Calculated properties

formula  symmetry  experimental value  functional  result
PrIr4B4  P42/n  -  DFT-PBE  density 13.35 g/cm³; energy above competing phases -58 meV/atom; states at Fermi level 0.29 per eV per atom
VCl3  Fddd  VCl3 (R-3): density 2.87 g/cm³ (X-ray density), cohesive energy 3.76 eV per atom (heats of formation)  r2SCAN+rVV10  density 2.88 g/cm³; cohesive energy 3.91 eV/atom
Mn3Ti3O8  P2_1/c  -  r2SCAN+U  density 4.44 g/cm³; energy above competing phases 22 meV/atom
TiPt2Be  P63/mmc  -  DFT-r2SCAN  density 12.82 g/cm³; cohesive energy 5.79 eV/atom; states at Fermi level 0.50 per eV per atom
NaZnAs  P-6m2  -  DFT-r2SCAN  density 4.01 g/cm³; energy above competing phases 38 meV/atom; cohesive energy 2.31 eV/atom
K2MgSi2O6  I-42m  -  DFT-r2SCAN  density 1.94 g/cm³; energy above competing phases 6 meV/atom; cohesive energy 5.50 eV/atom
Cs2NaCrBr6  P-3m1  -  r2SCAN+rVV10  density 4.20 g/cm³; energy above competing phases 7 meV/atom; cohesive energy 3.19 eV/atom
IrPt2B2  R3m  -  DFT-r2SCAN  density 16.70 g/cm³; energy above competing phases 51 meV/atom; cohesive energy 6.40 eV/atom; states at Fermi level 0.36 per eV per atom
hafnon (HfSiO4)  -  density 7 g/cm³ (hafnon, zircon type)  DFT-r2SCAN  density 6.95 g/cm³; cohesive energy 7.18 eV/atom
NaRuIrO6  P2_1/m  -  DFT-r2SCAN  density 6.84 g/cm³; energy above competing phases 124 meV/atom; cohesive energy 4.48 eV/atom; states at Fermi level 0.16 per eV per atom
Zr2Br3Cl  Pm  -  r2SCAN+rVV10  density 5.26 g/cm³; energy above competing phases 5 meV/atom; cohesive energy 4.59 eV/atom
Cu2ZnSiS4  Pmn21  density 3.97 g/cm³ (orthorhombic wurtz-stannite, calculated from X-ray cell)  r2SCAN+rVV10  density 4.09 g/cm³; energy above competing phases -16 meV/atom; cohesive energy 4.06 eV/atom
YV2B6  P6/mmm  -  DFT-PBE  density 5.22 g/cm³; energy above competing phases 34 meV/atom; cohesive energy 6.52 eV/atom; states at Fermi level 0.29 per eV per atom
CH4O3Se  P-1  -  r2SCAN+rVV10  density 2.45 g/cm³; energy above competing phases 366 meV/atom; cohesive energy 3.72 eV/atom
CuTaS3  Pnma  -  r2SCAN+rVV10  density 5.58 g/cm³; energy above competing phases 49 meV/atom; cohesive energy 5.21 eV/atom
delafossite CuFeO2  R-3m  density 5.41 g/cm³ (delafossite)  r2SCAN+rVV10  density 5.61 g/cm³; cohesive energy 4.93 eV/atom
Na2CoSe2  Ibam  -  DFT-r2SCAN  density 3.81 g/cm³; energy above competing phases -15 meV/atom; cohesive energy 3.29 eV/atom
Mn7O8  Fm-3m  -  DFT-r2SCAN  density 5.11 g/cm³; energy above competing phases 62 meV/atom; cohesive energy 4.95 eV/atom
Na2CdS2  Ibam  -  r2SCAN+rVV10  density 3.20 g/cm³; energy above competing phases 47 meV/atom; cohesive energy 3.01 eV/atom
SrTiF6  R-3m  -  DFT-r2SCAN  density 4.01 g/cm³; energy above competing phases -72 meV/atom; cohesive energy 5.40 eV/atom
Li3Zn2ScS5  P3m1  -  DFT-r2SCAN  density 3.04 g/cm³; cohesive energy 3.80 eV/atom
Os9Zn2B8  R3m  -  DFT-PBE  density 15.12 g/cm³; energy above competing phases 33 meV/atom; cohesive energy 6.90 eV/atom; states at Fermi level 0.33 per eV per atom
MnCrO4  Imma  -  r2SCAN+U  density 4.22 g/cm³; energy above competing phases 170 meV/atom; states at Fermi level 0.16 per eV per atom
Fe2Co3RuGe2  P-4m2  -  DFT-r2SCAN  density 9.19 g/cm³; cohesive energy 4.89 eV/atom; states at Fermi level 0.192 per eV per atom